Simulation summary

Formula	Symmetry	Theory	ΔEf [eV atom⁻¹]	experiment
LaAuAs2	Pnma	r2SCAN+rVV10	-0.9	-
LaRhGe2	Cmcm	DFT-r2SCAN	-0.9	-
cubic diamond (C)	-	DFT-r2SCAN	0.1	formation enthalpy 1.88 kJ/mol (diamond, 298 K)
Ca(OH)I	Pnma	r2SCAN+rVV10	-2.0	-